First-principles data

Calculations on LiIrTe<sub>2</sub> (P-3m1) with GGA-PBEsol yield an average volume per atom of 21.1 A^3/atom.
Calculations on TiSiC2 (R3m) (+0.5% uniaxial strain along [0001]) with rSCAN yield an average volume per atom of 11.7 A^3/atom.
With HISS, we obtain for HfZrSi<sub>4</sub>C<sub>6</sub> (Cm) an average volume per atom of 11.9 A^3/atom.
With GGA-PBEsol, we obtain for CrMo<sub>2</sub>Co<sub>6</sub>Zn<sub>3</sub> (Cmmm) an average volume per atom of 11.6 A^3/atom.
Calculations on CdSnO3 (Pnma) with SevenNet-l3i5 (machine-learned potential) yield an average volume per atom of 12.7 A^3/atom.
With PET-OMAD-S (machine-learned potential), we obtain for Sc<sub>2</sub>AlGaW<sub>2</sub>O<sub>12</sub> (P-3) an average volume per atom of 10.6 A^3/atom.
With r²SCAN, we obtain for Ti<sub>2</sub>MoRuN<sub>2</sub> (Imm2) an average volume per atom of 11.8 A^3/atom.
With rMS-RPBEl, we obtain for NbIn (P21/m) an average volume per atom of 19.5 A^3/atom.